First-principles data

Task: estimate the PBE0-D3(BJ)//ωB97X-D3(BJ) result for dissociative ionization of gaseous CClBr into CBr + Cl⁺ + 2 e⁻ by electron impact.
Answer: thermochemical onset at 0 K 16.40 eV

Q: What does DFT-HSE06 give for a Sn dopant on an Al site (Sn_Al) in monoclinic ordered Ga0.125Al0.875N in Cm (an ordered alloy, on the 4b site with 4 N neighbours at a mean 1.89 Å) (remark: this method missed its lab check)?
A: The most positive thermodynamically stable charge state is 1 e and the lowest charge state that is stable is -1 e.

Q: What does DFT-HSE06 give for Mg on Mo's site in free-standing monolayer 2H-MoS2 (remark: not checked against measurements)?
A: The defect formation energy in the neutral charge state, with chemical potentials set by hcp Mg and bcc Mo is 4.17 eV.

Task: estimate the PBEsol + Boltzmann transport with a constant mean free path result for hexagonal Zr5Ir3 intermetallic in P6_3/mcm (r2SCAN structure) (remark: the same calculation in r2SCAN missed its lab check; so anisotropic that a polycrystal's value can lie far from the mean).
Answer: apparent charge-carrier density from the modulus of the mean Hall constant at 295 K 2.34 ×10²² cm⁻³ and Hall mobility per nm of mean free path at 295 K 1.45 cm²/(V s)

Q: What does ωB97X-D3(BJ) give for the activated complex of the insertion TiBr4(g) + SiCl2(g) → Ti(SiBrCl2)Br3(g) (singlet path)?
A: The length of the breaking Ti–Br bond is 2.62 Å, the Mayer bond index of the breaking Ti···Br bond is 0.62, the forming Ti–Si bond length is 2.89 Å, the Mayer bond order of the forming Ti-Si bond is 0.23, the forming Si–Br bond length is 2.46 Å and the Mayer bond order of the forming Si-Br bond is 0.69.

Task: estimate the RPBE//rev-vdW-DF2 result for Cl atom transfer from adsorbed TaCl3 to the Si-terminated TaSi2(10-12) surface, leaving TaCl2* (remark: this method puts whole depositions too far uphill; the surface itself rearranges; may be bound too weakly, as this method favours another spin).
Answer: ΔE_rxn (species adsorbed separately) -0.12 eV

Task: estimate the DFT-PBEsol result for hexagonal LaAuCd intermetallic in P-62m (r2SCAN structure).
Answer: ballistic conductance per unit area across the (0001) plane 0.530 ×10¹⁵ S/m², ballistic conductance per unit area across the (10-10) plane 0.410 ×10¹⁵ S/m², ballistic conductance per unit area across the (11-20) plane 0.408 ×10¹⁵ S/m² and ballistic conductance per unit area across the (10-11) plane 0.520 ×10¹⁵ S/m²

Q: What does DFT-r2SCAN give for a B dopant on a C site (B_C) in 4H-SiC (4H polytype, quasi-cubic (k) C site, charge -1)?
A: The B–Si distance to the 4 nearest Si neighbors is 1.90 Å and the k_stretch(B–Si) for the 4 nearest Si atoms is 13.7 eV/Å².

Q: What does r2SCAN+rVV10 give for the reaction Si-F + H2O → Si-OH + HF of one molecule with one Si-F bond in fluorosilicate glass (SiOF) with 7% F (modelled as Si36F8O68) (at one 1.58 Å bond picked as typical, with the attacked Si bonded to F at 1.58, O at 1.60, O at 1.62 and O at 1.62 Å, and the leaving F to 1 Si, with the molecule beside it, before it reacts) (remark: the glass is a bond-switching model)?
A: The partial charge of the attacked silicon from Bader analysis is 3.28 e, the Bader charge on the leaving F atom is -0.84 e, the AIM charge on the oxygen atom from the reactant molecule is -1.22 e and the Bader charge on the transferred H atom is 0.61 e.

Q: What does B2GP-PLYP-D3(BJ)//ωB97X-D3(BJ) give for gaseous Al(OiPr) (name: isopropoxoaluminium) (remark: not checked against measurements)?
A: The vertical IP is 8.60 eV and the IP_ad is 8.45 eV.

Q: What does ωB97M-V/SMD//B3LYP-D4 with 12 explicit outer waters give for aqueous [Ge(C2H5O2)(OH)3] (tetrahedral, singlet, ligand bound by 1 alcohol O, protonated at alcohol O; ligand, in any protonation state: ethylene glycol)?
A: The total outer-water charge (IAO) is 0.06 e.

Task: estimate the HSE06 (relaxed in HSE06) result for V_O in amorphous In-Zn-O (In:Zn = 5:1 at. ratio) (mean over sites) (remark: a learned potential made the glass; not checked against measurements).
Answer: lowest single-hop migration barrier of the vacancy in charge state +2 0.56 eV